Task: estimate the r2SCAN on HSE06 geometries result for Fe on Mg's site in MgO [Fm-3m] (charge -1, spin 3/2, about D2h symmetry, nucleus: Mg with 6 O at 2.01 to 2.11 Å, 4.23 Å from the atom with the most spin, mean of 2 alike).
Answer: ²⁵Mg nuclear quadrupole coupling constant -4.81 MHz and ∫(ρ↑ − ρ↓) dV over the atom's Voronoi cell 0.003 electrons